Computed values

## ruthenium metal (P6₃/mmc), solute element Mo at the (0001)-oriented free surface, unreconstructed stepped (011̄9) surface, terraces averaging 10.5 Å in width between alternating A- and B-type steps, substitutional Mo on a first-layer Ru site at the bottom of the A-type step (close-packed, square microfacet), 1 Mo per 8.1 Å of step length
DFT (PBEsol) results
height above the unrelaxed step edge: -2.03 Å
offset from the unrelaxed step edge towards the lower terrace: 1.59 Å
shortest Mo-Ru distance: 2.56 Å

## copper (Fm3̄m), solute element W at the (111)-oriented free surface, substitutional W on an edge Cu site of the {100}-microfaceted (A) step of unreconstructed (557), terrace width 12.4 Å, W spacing 7.6 Å along the step
DFT (PBEsol) results
height above the unrelaxed step edge: -0.12 Å
offset from the unrelaxed step edge towards the lower terrace: -0.03 Å
shortest W-Cu distance: 2.49 Å